{"formula": "Sr4Mg4SiGe3", "sg": "Pm", "xc": "r2SCAN meta-GGA", "formation energy [eV atom⁻¹]": -0.59}
{"formula": "ordered TaW0.5Mo0.5", "sg": "P4mm", "xc": "SCAN", "D(E) averaged from about 0.2 eV below to about 0.2 eV above EF [states/eV per atom]": 0.581, "average vF [10⁵ m/s]": 7.452}
{"formula": "Ac4N2Se3", "sg": "C2/m", "xc": "r2SCAN meta-GGA", "atomic volume [A^3/atom]": 29.7}
{"formula": "AlSiCN", "sg": "P3m1", "case": "+2.4% equibiaxial strain in (0001)", "xc": "DFT (PBEsol)", "remark": "without LO-TO splitting", "highest-frequency Γ mode without LO–TO splitting [cm⁻¹]": 751}
{"formula": "InGa2P3 (indium gallium phosphide)", "sg": "Cmc21", "case": "+2.4% equibiaxial strain in (100)", "xc": "r2SCAN meta-GGA", "lowest optical-branch frequency at the BZ center (negative for an imaginary mode) [cm⁻¹]": 57.46}
{"formula": "intermetallic ZrSc3Au4", "sg": "I4mm", "xc": "rev-vdW-DF2", "D(E) averaged from about 0.4 eV below to about 0.4 eV above EF [states/eV per atom]": 1.000}
{"formula": "ordered Ge0.5Si0.5O2", "sg": "I41md", "case": "[110] axis strained uniaxially by +1%", "xc": "DFT (PBEsol)", "computed Eg (direct) [eV]": 2.993}
{"formula": "Al5N2SbP2", "sg": "Cm", "xc": "SCAN+rVV10", "formation energy [eV atom⁻¹]": -0.73}
{"formula": "In3Ga2AlAs6", "sg": "Pmm2", "xc": "B3PW91", "computed energy gap [eV]": 1.25}
{"formula": "Al2Ni3As (aluminum nickel arsenide)", "sg": "R-3m", "case": "at the lattice parameters of Mg2Ni3As", "xc": "r2SCAN meta-GGA", "average nearest-neighbour interatomic distance [Å]": 2.487, "average distance from the Al site to its 16 nearest neighbors [Å]": 2.878}
{"formula": "Ba2WO5 (barium tungsten oxide)", "sg": "Pnma", "case": "[100] axis strained uniaxially by +1.2%", "xc": "CHGNet 0.3.0+D3(BJ) (machine-learned potential)", "atomic volume [A^3/atom]": 15.7}
{"formula": "intermetallic LuZr4", "sg": "I4/m", "case": "at the lattice parameters of ScZr4", "xc": "r2SCAN meta-GGA", "computed energy gap [eV]": 0.00}
{"formula": "quartz (SiO2)", "sg": "P3221", "case": "3 GPa", "xc": "PET-OMAD-S (machine-learned potential)", "Hill-averaged shear modulus GH [GPa]": 39.36, "E_VRH [GPa]": 92.37, "single-crystal elastic constant C11 [GPa]": 82.12, "single-crystal elastic constant C12 [GPa]": 24.10, "single-crystal elastic constant C13 [GPa]": 23.82, "single-crystal elastic constant C33 [GPa]": 123.0, "measured": "SiO2 (quartz, P3121) at ambient pressure: shear modulus = 45 GPa, Young's modulus = 76 GPa (single crystal, whisker, tensile along whisker axis), C12 = 6.7 GPa (single crystal); SiO2 (α-quartz, P3121) at ambient pressure: C11 = 86.83 GPa, C13 = 11.93 GPa, C33 = 107.2 GPa (298 K, constant electric field)"}
{"formula": "intermetallic MoAl2", "sg": "P4/mmm", "xc": "MACE-MPA-0 (machine-learned potential)", "formation energy [eV atom⁻¹]": -0.06}
{"formula": "AuIrS2 (gold iridium sulfide)", "sg": "R-3m", "case": "[0001] axis strained uniaxially by +1%", "xc": "r2SCAN-L", "strain energy [meV atom⁻¹]": 1.308, "applied uniaxial stress (σ > 0 for tension) [GPa]": 2.253}
{"formula": "AgGaGeSe4", "sg": "I-4", "xc": "SCAN+rVV10", "harmonic mean of the directional hole effective masses [m_e]": 0.311}
{"formula": "Cs3TaO2S2", "sg": "Imm2", "xc": "DFT (PBEsol)", "remark": "without LO-TO splitting", "highest-frequency Γ mode without LO–TO splitting [cm⁻¹]": 823}
{"formula": "intermetallic Ag2In", "sg": "Cmcm", "case": "(001) in-plane biaxial strain of +1.5%, no out-of-plane cell relaxation", "xc": "SevenNet-0 (machine-learned potential)", "strain energy [meV atom⁻¹]": 3.813, "average of the two in-plane principal stresses (tension taken as positive) [GPa]": 1.959}
{"formula": "intermetallic VFe2Ni", "sg": "R-3m", "case": "at the lattice parameters of MnFe2Ni", "xc": "r2SCAN meta-GGA", "remark": "doubtful", "magnetic moment [μ_B/atom]": 1.42}
{"formula": "VSn2S3Se3", "sg": "R3", "case": "+2.4% biaxial strain in the (0001) plane, other dimensions held", "xc": "rVV10", "lowest optical-branch frequency at the BZ center (negative for an imaginary mode) [cm⁻¹]": 50.16}
{"formula": "CsCl-type RhIn", "sg": "Pm-3m", "case": "-1.6% biaxial strain in the (110) plane", "xc": "DFT-LDA", "D(E) averaged from about 0.2 eV below to about 0.2 eV above EF [states/eV per atom]": 0.552, "average vF [10⁵ m/s]": 4.241, "strain energy [meV atom⁻¹]": 7.092, "average of the two in-plane principal stresses (tension taken as positive) [GPa]": -4.801}
{"formula": "RbTcF6 (rubidium technetium fluoride)", "sg": "Fm-3m", "case": "+1% equibiaxial strain in (110)", "xc": "WC", "remark": "doubtful: the average over energy may be far from the value at the Fermi level itself, and can even change the other way", "D(E) averaged from about 0.2 eV below to about 0.2 eV above EF [states/eV per atom]": 2.087}
{"formula": "YInGe2O7", "sg": "C2", "case": "+1% equibiaxial strain in (001)", "xc": "DFT (PBEsol)", "atomic volume [A^3/atom]": 13.5}
{"formula": "LiZn2GaO4", "sg": "I-42m", "xc": "DFT (PBEsol)", "remark": "without LO-TO splitting", "highest-frequency Γ mode without LO–TO splitting [cm⁻¹]": 631}